Computed values

According to r²SCAN, an O atom (bonded to 3 Ga; 3.72 Å from the defect) at interstitial H (charge -1; as H on metal; nearest metals Ga at 1.6 Å, Ga at 1.9 Å, Ga at 2.6 Å, Ga at 2.9 Å and Ga at 3.0 Å) in a-InGaO (In:Ga = 1:5) (remark: such values missed their lab check; a learned potential made the glass; usually not the lowest form at this charge) has a C_Q(¹⁷O) of 4.93 MHz and an asymmetry parameter η of the electric field gradient tensor of 0.67.
At the HSE06 on r2SCAN geometries level, an O atom (bonded to 1 Ga and 2 Zn; 2.95 Å from the defect) at interstitial H (charge -1; as H on metal; nearest metals Ga at 1.5 Å, Ga at 3.3 Å, Zn at 3.3 Å, Ga at 3.3 Å and Ga at 3.4 Å) in amorphous Ga-Zn oxide (Ga:Zn = 2:1) (remark: such values missed their lab check; a learned potential made the glass; usually not the lowest form at this charge; includes a lasting rearrangement of the glass) shows a C_Q(¹⁷O) of 4.57 MHz.
According to HSE06 on r2SCAN geometries, an O atom (bonded to 2 In and 1 Ga; 2.90 Å from the defect) at interstitial H (charge -1; as H on metal; nearest metals In at 1.8 Å, In at 2.1 Å, Ga at 2.7 Å, In at 3.2 Å and Ga at 3.4 Å) in a-InGaO (In:Ga = 1:1) (remark: such values missed their lab check; a learned potential made the glass; usually not the lowest form at this charge; includes a lasting rearrangement of the glass) has a C_Q(¹⁷O) of 5.07 MHz.
According to r²SCAN, an O atom (bonded to 1 In and 2 Ga; 2.98 Å from the defect) at an O vacancy (charge 0; the missing O was bonded to 1 In and 2 Ga; nearest metals Ga at 1.7 Å, Ga at 1.8 Å, In at 2.6 Å, In at 3.2 Å and Zn at 3.5 Å) in amorphous In-Ga-Zn-O (In:Ga:Zn = 2:3:1) (remark: such values missed their lab check; a learned potential made the glass) has a C_Q(¹⁷O) of 4.19 MHz and an asymmetry parameter η of the electric field gradient tensor of 0.44.
At the LAK on r2SCAN geometries level, an O atom (bonded to 1 In and 2 Ga; 1.91 Å from the defect) at interstitial H (charge -1; as a hydroxyl; nearest metals Ga at 2.5 Å, Ga at 2.6 Å, In at 2.8 Å, Ga at 2.8 Å and Ga at 3.6 Å) in amorphous In-Ga-Zn-O (In:Ga:Zn = 1:4:1) (remark: such values missed their lab check; a learned potential made the glass; metals trap two of the electrons, and in HSE06 such forms are almost never as stable as charge +1; the sign means little, as η is near 1) shows a C_Q(¹⁷O) of -3.83 MHz.
At the LAK on r2SCAN geometries level, an O atom (neighbours Ga at 1.84 Å (which has 4 O), Ga at 1.92 Å (3 O), In at 2.11 Å (5 O); 2.52 Å from the defect) at an O vacancy holding one H (charge -1; as H on metal; the missing O was bonded to 1 In and 2 Ga; nearest metals Ga at 1.8 Å, In at 2.1 Å, Ga at 2.4 Å, In at 3.0 Å and Ga at 3.6 Å) in amorphous In-Ga oxide (In:Ga = 1:2) (remark: such values missed their lab check; a learned potential made the glass; it may ionize in a larger cell; metals trap two of the electrons, and in HSE06 such forms are almost never as stable as charge +1) shows a C_Q(¹⁷O) of 3.88 MHz and an asymmetry parameter η of the electric field gradient tensor of 0.09.
According to r²SCAN, an O atom (bonded to 1 Ga and 3 Zn; 3.28 Å from the defect) at an O vacancy (charge 0; the missing O was bonded to 3 In; nearest metals In at 1.9 Å, In at 2.0 Å, In at 2.6 Å, Ga at 2.7 Å and Ga at 3.2 Å) in amorphous In-Ga-Zn-O (In:Ga:Zn = 2:1:3) (remark: such values missed their lab check; a learned potential made the glass; the sign means little, as η is near 1) has a C_Q(¹⁷O) of 1.41 MHz and an asymmetry parameter η of the electric field gradient tensor of 0.96.
According to r²SCAN, an O atom (bonded to 2 Ga and 1 Zn; 3.41 Å from the defect) at an O vacancy with one H 3.5 Å away (charge -1; as H on metal; the missing O was bonded to 1 In and 3 Zn; the metals nearest to the vacant site are In at 1.6 Å, In at 1.8 Å, Zn at 2.0 Å, Zn at 3.6 Å and In at 3.9 Å) in amorphous InGaZnO4 (cooled at 270 K/ps) (remark: such values missed their lab check; a learned potential made the glass; metals trap two of the electrons, and in HSE06 such forms are almost never as stable as charge +1; includes a lasting rearrangement of the glass) has a C_Q(¹⁷O) of 5.61 MHz and an asymmetry parameter η of the electric field gradient tensor of 0.15.
According to LAK on r2SCAN geometries, an O atom (bonded to 2 Ga and 2 Zn; 3.13 Å from the defect) at interstitial H (charge -1; as H on metal; nearest metals Zn at 1.6 Å, Ga at 2.6 Å, Zn at 2.7 Å, Zn at 3.0 Å and Ga at 3.0 Å) in a-GaZnO (Ga:Zn = 1:5) (remark: such values missed their lab check; a learned potential made the glass; usually not the lowest form at this charge; includes a lasting rearrangement of the glass) has a C_Q(¹⁷O) of -1.92 MHz.
At the LAK on r2SCAN geometries level, an O atom (bonded to 4 In at 2.09 to 2.35 Å) (the lower in coupling of 2 such) in a-InZnO (In:Zn = 2:1) (non-defective cell, melt-quench realization 7) (remark: such values missed their lab check; a learned potential made the glass) shows a C_Q(¹⁷O) of -2.25 MHz.
At the HSE06 on r2SCAN geometries level, an O atom (bonded to 3 In; 3.88 Å from the defect) at an O vacancy (charge +2; the missing O was bonded to 2 In and 2 Zn; nearest metals Zn at 2.3 Å, In at 2.4 Å, In at 2.4 Å, Zn at 2.7 Å and In at 3.8 Å) in a-InZnO (In:Zn = 5:1) (remark: such values missed their lab check; a learned potential made the glass) shows a C_Q(¹⁷O) of 3.36 MHz.
At the HSE06 on r2SCAN geometries level, an O atom (bonded to 1 In, 1 Ga and 1 Zn; to 1 In, 1 Ga and 2 Zn without the defect; 2.54 Å from the defect) at an O vacancy (charge 0; the missing O was bonded to 2 In, 1 Ga and 1 Zn; nearest metals Ga at 1.6 Å, In at 1.9 Å, Zn at 2.3 Å, In at 2.7 Å and Ga at 3.0 Å) in amorphous In-Ga-Zn-O (In:Ga:Zn = 1:1:2) (remark: such values missed their lab check; a learned potential made the glass; includes a lasting rearrangement of the glass) shows a C_Q(¹⁷O) of 5.44 MHz.
According to LAK on r2SCAN geometries, an O atom (bonded to 3 In and 1 Ga at 1.92 to 2.34 Å) in a-InGaO (In:Ga = 2:1) (non-defective cell, melt-quench realization 4) (remark: such values missed their lab check; a learned potential made the glass) has a C_Q(¹⁷O) of 3.19 MHz.
At the HSE06 on r2SCAN geometries level, an O atom (bonded to 2 Ga and 1 Zn; 3.15 Å from the defect) at interstitial H (charge -1; as a hydroxyl; nearest metals Ga at 2.2 Å, Zn at 2.5 Å, Ga at 2.5 Å, Ga at 2.7 Å and Ga at 3.1 Å) in a-GaZnO (Ga:Zn = 5:1) (remark: such values missed their lab check; a learned potential made the glass; metals trap two of the electrons; includes a lasting rearrangement of the glass) shows a C_Q(¹⁷O) of 4.95 MHz.
According to r²SCAN, an O atom (bonded to 3 In; to 4 In without the defect; 2.38 Å from the defect) at an O vacancy holding one H (charge -1; as H on metal; the missing O was bonded to 4 In; nearest metals In at 1.5 Å, In at 2.1 Å, In at 2.2 Å, In at 2.5 Å and Zn at 3.7 Å) in amorphous In-Ga-Zn oxide (In:Ga:Zn = 5:1:6) (remark: such values missed their lab check; a learned potential made the glass; it may ionize in a larger cell; metals trap two of the electrons, and in HSE06 such forms are almost never as stable as charge +1) has a C_Q(¹⁷O) of 4.86 MHz and an asymmetry parameter η of the electric field gradient tensor of 0.05.
At the r2SCAN with semicore states level, an O atom (bonded to 2 In and 1 Ga at 1.82 to 2.15 Å) in amorphous In-Ga-Zn-O (In:Ga:Zn = 3:2:1) (non-defective cell, melt-quench realization 5) (remark: such values missed their lab check; a learned potential made the glass) shows a C_Q(¹⁷O) of 3.67 MHz.